Ca₂Rh₂GeSi (P4mm) was studied in DFT (r2SCAN), where its energy of formation equals -0.86 eV/atom.